Calculated properties

Calculations on TaPt2Ni (I-4m2) with PBEsol yield an elastic Debye temperature of 337.4 K. Calculations on triclinic GaAsSSe3 (P1) with PBEsol yield an elastic Debye temperature of 184.8 K. With PBEsol, we obtain for YIn3Cu4O8 (R-3m) an elastic Debye temperature of 331.4 K. Calculations on tetragonal Sn4PbGeSi2 (I-4) with GFN1-xTB (tight binding) yield an elastic Debye temperature of 190.2 K. With PBEsol, we obtain for rhombohedral SrB2HfO6 (R-3c) an elastic Debye temperature of 407.4 K. With PBEsol, we obtain for CdIn2SiP4 (I-42m) an elastic Debye temperature of 329.8 K. Calculations on hexagonal MnCo (P-6m2) with PBEsol yield an elastic Debye temperature of 634.9 K. With PET-MAD-S 1.6 (machine-learned potential), we obtain for GaAlPSb (Pmm2) an elastic Debye temperature of 331.7 K.